First-principles data

| Formula | Symmetry | Functional | Volume [Å³/atom] |
|---|---|---|---|
| orthorhombic ZrTaPt8 | Cmmm | r2SCAN | 16.0 |